Computed values

With DFT-LDA, we obtain for C14H6Mn2O6 in P-1 (under 3 GPa) a calculated smallest direct gap of 2.421 eV.